[HSE06] ordered Hf0.5Zr0.5O2 (space group #7), complex of a Ta substitutional on Hf and a La substitutional on Hf (Ta_{Hf}–La_{Hf}), polar orthorhombic phase, Hf and Zr in alternate (001) planes, charge -1, spin 1/2, about C1 symmetry, nucleus: Zr with 7 O at 2.04 to 2.26 Å, 3.45 Å from the atom with the most spin (remark: not checked against measurements; the sign means little, as η is near 1): CQ(⁹¹Zr) = 18.8 MHz, asymmetry of the EFG tensor = 0.92
[PBEsol on HSE06 geometries] monoclinic ZrO2 (space group #14), complex of a Hf substitutional on Zr and a F substitutional on O (Hf_{Zr}–F_{O}), charge 0, spin 1/2, on the O site with 3 Zr at a mean 2.09 Å, about C1 symmetry, nucleus: Zr with 7 O at 2.04 to 2.28 Å, 3.37 Å from the atom with the most spin (remark: not checked against measurements): CQ(⁹¹Zr) = -20.1 MHz